DFT results

- wurtzite cadmium(II) selenide (P6_3mc): TPSS calculated VBM–CBM gap 0.77 eV [measured: band gap 1.7 eV (hexagonal)]
- Y2Mn2CoCuGe4 (C222): r2SCAN+rVV10 calculated VBM–CBM gap 0.00 eV